{"compound": "Re at the Σ11 (332)[1-10] symmetric tilt grain boundary in bcc Mo", "system": "one solute atom per 0.93 nm²", "method": "DFT-r2SCAN", "remark": "only its sign was checked against measurements", "Rice-Wang change in work of separation per solute atom, solute left in its as-cleaved position (negative if embrittling) [eV]": 0.74, "work of separation with solute minus that without, per area (solute not moved to another surface site after cleavage) [J m⁻²]": 0.13}
{"compound": "Ta(CH₃)Cl/ε-TaN(10-11) (N-terminated surface)", "method": "rev-vdW-DF2", "Bader net charge Q_ads [e]": 0.52, "work function change upon adsorption at one adsorbate per 1.12 nm² [eV]": 0.25, "highest-frequency harmonic mode of the adsorbate [1/cm]": 2976}
{"compound": "a-InZnO (In:Zn = 1:1)", "system": "Zn atom (bonded to 4 O; 3.87 Å from the defect) at an O vacancy holding one H (charge -1; as H on metal; the missing O was bonded to 4 In; nearest metals In at 1.9 Å, In at 2.1 Å, In at 2.3 Å, In at 2.6 Å and Zn at 3.1 Å)", "method": "LAK on r²SCAN geometries", "remark": "such values missed their lab check; a learned potential made the glass; it may ionize in a larger cell; metals trap two of the electrons, and in HSE06 such forms are almost never as stable as charge +1", "C_Q(⁶⁷Zn) [MHz]": 26.7}
{"compound": "amorphous InGaZnO4 (cooled at 270 K/ps)", "system": "In atom (with a share of the trapped electrons; neighbours O at 2.05, 2.13 and 2.18 Å; nearest metal In at 2.80 Å; 4.16 Å from the defect) at an O vacancy holding one H (charge -1; as H on metal; the missing O was bonded to 2 In and 2 Ga; nearest metals Ga at 1.8 Å, Ga at 2.3 Å, In at 2.5 Å, Zn at 3.4 Å and In at 3.5 Å)", "method": "LAK on r²SCAN geometries", "remark": "such values missed their lab check, which had only other elements; a learned potential made the glass; the structure isn't a minimum in HSE06; it may ionize in a larger cell; metals trap two of the electrons, and in HSE06 such forms are almost never as stable as charge +1; includes a lasting rearrangement of the glass", "C_Q (e²qQ/h) of ¹¹⁵In [MHz]": 302, "EFG asymmetry parameter η": 0.69}
{"compound": "a-In–Ga–Zn–O with cation ratio In:Ga:Zn = 3:1:2", "system": "O atom (bonded to 1 In and 2 Ga; 2.74 Å from the defect) at an O vacancy holding two H (charge +2; as one H on metal and a hydroxyl; the missing O was bonded to 2 In and 1 Ga; nearest metals Ga at 1.8 Å, In at 2.2 Å, In at 2.4 Å, Ga at 3.4 Å and Zn at 3.5 Å)", "method": "DFT-r2SCAN", "remark": "such values missed their lab check; a learned potential made the glass", "¹⁷O quadrupolar coupling constant C_Q [MHz]": 4.43, "EFG asymmetry parameter η": 0.25}
{"compound": "Si(001)/nitrided SiO₂/HfO₂ stack", "system": "O atom (bonded to 2 Si at 1.62 to 1.72 Å with an angle of 144°; 3.4 Å from the defect's centre; 1.2 Å into the amorphous SiO2 from the Si/SiO2 interface at the channel's lower face) at a Si dangling bond (backed by three Si) (charge -1; 0.2 Å into the Si from the Si/SiO2 interface at the channel's lower face) in a stack", "method": "DFT-HSE06", "remark": "one small model of the interface", "O IAO charge (ground state) [e]": -0.89}
{"compound": "SiH3(NMe2) adsorbed on a free monolayer of MoS2", "system": "coverage 0.72 per nm², intact", "method": "r²SCAN+rVV10", "distortion energy of the surface on adsorption [eV]": 0.00, "adsorbate contribution to the deformation energy [eV]": 0.01, "interaction energy between the distorted adsorbate and distorted surface [eV]": -0.46, "non-local dispersion part of the adsorption energy [eV]": -0.32}
{"compound": "Cl atom transfer from adsorbed SiCl₂I₂ to the Si-terminated NbSi₂(10-12) surface, leaving SiClI₂*", "method": "harmonic transition-state theory on RPBE//rev-vdW-DF2", "remark": "only an estimate, as no saddle converged", "300 °C reverse rate constant per site at unit coverages, log10(k/s⁻¹)": 0.6, "log10 of the reactive uptake coefficient per gas-surface collision at T = 300 °C": -10.6}
{"compound": "the gas-phase dissociation HCOOH → O2CH + H", "system": "parent molecule: formic acid", "method": "PBE0-D3(BJ)//ωB97X-D3(BJ)", "remark": "not checked against measurements", "bond cleavage energy at 0 K [eV]": 4.54}
{"compound": "Σ3 (112) symmetric tilt grain boundary about the [1-10] axis in CsCl-type RuAl, with W substituting for Ru", "system": "2.29 solute atoms per nm²", "method": "DFT-r2SCAN", "min. W-Ru interatomic distance, d_min [Å]": 2.39, "min. W-Al interatomic distance, d_min [Å]": 2.64, "net atomic charge of the W solute from Bader analysis [e]": -0.18, "dilation normal to the GB plane relative to the clean GB [Å]": 0.04}
{"compound": "IrAl", "space_group": "Pm-3m", "system": "suspended (110)-oriented film, 2.33 nm in thickness,, 11 atomic layers, 300 K, current along [1-10]", "method": "DFT-r2SCAN", "remark": "not checked against measurements", "width-normalised ballistic conductance for a chemical potential shift of -0.2 eV [G₀/nm]": 8.68, "width-normalised ballistic conductance for a chemical potential shift of -0.1 eV [G₀/nm]": 7.89, "width-normalised ballistic conductance for a chemical potential shift of +0.1 eV [G₀/nm]": 7.59, "width-normalised ballistic conductance for a chemical potential shift of +0.2 eV [G₀/nm]": 8.28}
{"compound": "TiN(100) (clean surface)", "system": "bis(ethylcyclopentadienyl)ruthenium adsorbed on a full inhibitor layer of isopropanol (bound by iPrOH → C3H7O* + ½ H2; 5.0 per nm²), less one molecule per cell,, 1.78 nm² cell, gas at 10 Pa", "method": "transition-state theory on rev-vdW-DF2//r²SCAN+rVV10", "remark": "not checked against measurements; with estimated vibrations", "log10 of the equilibrium fractional coverage by the intact molecule at 250 °C, ignoring reactions": -8.6}
{"compound": "TiSi2", "space_group": "Fddd", "system": "N migration by the interstitial mechanism", "method": "RPBE on rescaled r²SCAN geometries", "remark": "not checked against measurements", "3D migration energy barrier Em without zero-point correction [eV]": 0.88, "3D diffusion barrier with r2SCAN zero-point correction [eV]": 0.84}
{"compound": "2H-WSe₂", "space_group": "P6₃/mmc", "system": "tungsten-site gold (AuW)", "method": "G₀W₀@r²SCAN + r²SCAN+rVV10 relaxation energies", "remark": "spin-orbit coupling matters here, and is left out; less sure for a partly filled d or f shell; a charge may not be stable; not converged with the cell's size; not checked against measurements", "transition level ε(-/2-) measured from the VBM [eV]": 1.24}
{"compound": "gaseous FeF2(CO)3⁺", "system": "cation of: tricarbonyldifluoroiron", "method": "ωB97M-V//ωB97X-D3(BJ)", "remark": "a ground state's spin is unsure", "spin multiplicity of the ground state": 6}
{"compound": "reactant complex of the gas-phase reaction Ru(cyclo[CHCHCHCHN])(EtCp) + Si(OH)(NH2)3 → Ru(OSi(NH2)3)(EtCp) + cyclo[CHCHCHCHNH]", "system": "singlet; second reactant: a molecular model of a silanol on nitride; surface modeled: silicon nitride", "method": "ωB97X-D3(BJ)", "H–N distance (bond formed in the reaction) [Å]": 1.85, "Mayer bond index of the H-N bond that the reaction creates": 0.04}